* delafossite CuAlO2 in R-3m, Re substituting for Cu, 1 in 16: DFT-PBEsol substitutional energy 3.83 eV